[r2SCAN with semicore states] a-InGaZnO4 (cooling rate 270 K/ps), Zn atom (bonded to 4 O at 1.92 to 2.09 Å), no defects, quench #1 (remark: such values missed their lab check; a learned potential made the glass): quadrupole coupling C_Q of ⁶⁷Zn = -21.7 MHz
[r2SCAN+rVV10] OH-terminated α-cristobalite SiO2(101) with 4.9 single Si-OH groups per nm², band of the rock of CH3 bonded to C (mixed with the wag of CH2 bonded to C and Si; one mode per cell) at the reacting site after the step O-H* + Si(nPr)(OMe)3 → O-Si(nPr)(OMe)2* + MeOH, A_cell = 1.6 nm² (remark: the product may have lower forms): share of the named motion in the band = 45 %